Calculated properties

## initially clean bixbyite In2O3(111) with 10.1 O atoms per nm² each replaced by 2 F, 1.78 nm² supercell
r²SCAN+rVV10 results
remark: a rebuilt layer, which a real surface needn't reach; from a provisional projection
bond-averaged F-In ICOHP for added F atoms with In coordination number 3: -2.59 eV
mean F-In bond order (ICOBI) for added F bonded to 3 In: 0.24